Q: What does r2SCAN meta-GGA give for lithium aluminum niobium oxide (Li4Al3NbO8) [P63/mmc]?
A: The mean screening shift of O 1s is 2.13 eV.

Q: What does r2SCAN meta-GGA give for lutetium copper oxide (LuCuO2) [P42/mmc]?
A: The mean screening shift of O 1s is 1.65 eV.